| formula | case | method | remark | molecular desorption activation energy from the local Arrhenius slope at 250 °C [eV] | log10 of the molecular desorption rate constant in s⁻¹ at 150 °C | log10 of the molecular desorption rate constant in s⁻¹ at 250 °C | log10 of the molecular desorption rate constant in s⁻¹ at 350 °C | log10 of the molecular desorption rate constant in s⁻¹ at 450 °C |
|---|---|---|---|---|---|---|---|---|
| amorphous SiO2 surface with a Si-CH3 density of 4.1 nm⁻² | HfCl4 adsorbed, 1.45 nm² cell | transition-state theory on rev-vdW-DF2//r²SCAN+rVV10 | not checked against measurements; one patch of a glass that a learned potential made; the slab may have a lower form | 0.65 | 9.0 | 10.5 | 11.5 | 12.2 |